First-principles data

| crystal | space group | theory | number of electrons in occupied 2p states per O atom | occupied O 2p band center relative to the valence band maximum [eV] |
|---|---|---|---|---|
| monoclinic TlLa$_2$NpO$_8$ | P2/m, #10 | r2SCAN meta-GGA | 4.6 | -1.99 |